First-principles data

When monoclinic K<sub>2</sub>Te<sub>4</sub>TiU (P2/m, monoclinic) is calculated with r2SCAN+rVV10, the electron mass (along a) is 0.42 m_e, the electron mass (along b) is 0.82 m_e and the electron mass (normal to the ab plane) is 17 m_e.